r²SCAN gives the lanthanum americium oxide La2AmO5 [#15] a μ_0M of 0.44 T. r2SCAN+rVV10 gives K3AsS4 [#62] an electron DOS effective mass of 1.1 m0, a CB effective density of states at room temperature of 3e+19 cm^-3, an energy of the next conduction band above the lowest one of 0.11 eV, an effective mass of holes of 2.6 m0, a valence-band density-of-states effective mass of 2.3 m0 and an effective density of states in the valence band at room temperature of 8.8e+19 cm^-3.